DFT results

We ran DFT (r2SCAN) on W4C3 [I4/mmm] and found that its density of states within about 0.2 eV of the Fermi level is 0.369 states/eV per atom.
When tetragonal AuSbAs₂ [I-42d, No. 122] is calculated with DFT (r2SCAN), the density of states within about 0.2 eV of the Fermi level is 0.187 states/eV per atom.
We ran DFT (r2SCAN) on Ba2Y2LiAg3 [I4mm] (-1.5% uniaxial strain along [001]) and found that its density of states within about 0.2 eV of the Fermi level is 0.872 states/eV per atom, its energy relative to the unstrained cell is 0.805 meV/atom and its uniaxial stress, positive in tension is -0.623 GPa.
We ran DFT (PBEsol) on cubic manganese rhodium telluride MnRhTe [F-43m, No. 216] and found that its density of states within about 0.2 eV of the Fermi level is 0.423 states/eV per atom, its mean Fermi velocity is 4.881 10⁵ m/s, its spin polarisation near the Fermi level is 93.77 %, its shear modulus (Hill average) is 27.50 GPa, its Young's modulus (Hill average) is 76.99 GPa and its elastic constant C11 is 155.9 GPa.
When AuCd-type NbPt is calculated with DFT (r2SCAN), the density of states within about 0.2 eV of the Fermi level is 0.824 states/eV per atom, the mean Fermi velocity is 4.219 10⁵ m/s, the shear modulus (Hill average) is 109.5 GPa, the Young's modulus (Hill average) is 286.2 GPa, the Poisson's ratio (Hill average) is 0.307 and the longitudinal speed of sound in a polycrystal is 5.166 km/s.
We ran DFT (PBEsol) on trigonal In₂Ga₂Sb₃As [P3m1, No. 156] (-1.5% isotropic strain within the (0001) plane) and found that its density of states within about 0.2 eV of the Fermi level is 0.087 states/eV per atom, its energy relative to the unstrained cell is 4.368 meV/atom and its mean in-plane stress, positive in tension is -1.589 GPa.
When tetragonal intermetallic VMn₂ [I4/mmm, No. 139] is calculated with r2SCAN+SOC, the density of states within about 0.2 eV of the Fermi level is 1.063 states/eV per atom.
When rhombohedral barium chromium fluoride BaCrF₆ [R-3m, No. 166] (under an applied pressure of 8 GPa) is calculated with r2SCAN+rVV10 (remark: doubtful: the run may have ended in a false, metastable or unconverged electronic or spin state), the density of states within about 0.2 eV of the Fermi level is 0.605 states/eV per atom.
When orthorhombic WTiSiN [Pmm2, No. 25] is calculated with optB88-vdW, the density of states within about 0.2 eV of the Fermi level is 0.367 states/eV per atom and the mean Fermi velocity is 4.044 10⁵ m/s.
When trigonal SnPbGe₂Te₆ [P312, No. 149] is calculated with r2SCAN+rVV10, the density of states within about 0.2 eV of the Fermi level is 0.282 states/eV per atom.
When hexagonal aluminum platinum gallium germanide Al₄Pt₂GaGe [P-6m2, No. 187] is calculated with r2SCAN+SOC, the density of states within about 0.2 eV of the Fermi level is 0.236 states/eV per atom.
We ran HISS on trigonal intermetallic Co₂Sn₃ [P-3m1, No. 164] and found that its density of states within about 0.2 eV of the Fermi level is 0.264 states/eV per atom.